DFT results

* La1 Pd1 Si1 [P6₃/mmc]: PET-OMat-S (machine-learned potential) bulk modulus 85 GPa